r2SCAN predicts that tetragonal BaGeP2(110) (I-42d) (15.2-Å-thick slab) has a surface energy γ of 0.5 J m⁻².

BEEF-vdW gives tetragonal Ti2Sn(001) (I4/mmm) (4.5-Å-thick slab) a surface energy γ of 2.4 J m⁻².

PBEsol gives trigonal SrLaCu2Sb2(11-20) (P-3m1) (4.4-Å-thick slab) a surface energy γ of 1.0 J m⁻².

PBEsol predicts that the (0001) surface of Bi (P63/mmc) (10.4 Å film) has a surface energy γ of 0.3 J m⁻². Experimentally, Bi (phase not stated) has a mean surface energy of 0.5 J/m² (513 K).

vdW-DF2 predicts that tetragonal Ca4BiTe2I(100) (I4/mmm) (15.8-Å-thick slab) (remark: doubtful: it includes the strain energy of another functional's geometry) has a surface energy γ of 0.3 J m⁻².

HSE12 gives tetragonal CaAu4Cd2(100) (I4/mmm) (7.1-Å-thick slab) (remark: doubtful: it includes the strain energy of another functional's geometry) a surface energy γ of 1.0 J m⁻².

MS1 gives monoclinic PdGa3Sn(010) (P2_1/m) (7.8-Å-thick slab) (remark: doubtful: it includes the strain energy of another functional's geometry) a surface energy γ of 0.7 J m⁻².

HSE06 predicts that monoclinic LaCoC(010) (P2_1/c) (6.2-Å-thick slab) (remark: doubtful: it includes the strain energy of another functional's geometry) has a surface energy γ of 1.2 J m⁻².

r2SCAN gives the (11-20) surface of AgF2H (R-3m) (3.7 Å film) a surface energy γ of 0.2 J m⁻².

r²SCAN+rVV10 gives trigonal Ge3Si2C(11-20) (P3m1) (5.5-Å-thick slab) (remark: doubtful: it includes the strain energy of another functional's geometry) a surface energy γ of 0.8 J m⁻².

WC gives tetragonal NbV4Fe5(110) (P4/mmm) (4.0-Å-thick slab) (remark: doubtful: it includes the strain energy of another functional's geometry) a surface energy γ of 2.8 J m⁻².

LDA predicts that monoclinic Mg2C3(100) (C2/m) (14.0-Å-thick slab) (remark: doubtful: it includes the strain energy of another functional's geometry) has a surface energy γ of 2.0 J m⁻².

SCAN+rVV10 predicts that the (100) surface of Hf3Si (I4/mmm) (8.2 Å film) (remark: doubtful: it includes the strain energy of another functional's geometry) has a surface energy γ of 2.0 J m⁻².

HSE06 gives tetragonal ScMnGe(001) (P4/nmm) (13.4-Å-thick slab) (remark: doubtful: it includes the strain energy of another functional's geometry) a surface energy γ of 1.1 J m⁻².

r2SCAN gives trigonal Pb2CdSeTe2(11-20) (P3m1) (8.7-Å-thick slab) a surface energy γ of 0.2 J m⁻².

PBEsol gives the (101) surface of Hg2SiS4 (I-42m) (15.1 Å film) a surface energy γ of 0.2 J m⁻².